First-principles data

Crystal; Space group; Case; Functional; Ti Bader charge q (ground state) [e]
monoclinic ZrO2; P21/c, no. 14; La–Ti complex (La_Zr–Ti_Zr), charge -1, atom: Ti with 6 O at 1.81 to 2.16 Å, part of the defect; r2SCAN; 2.31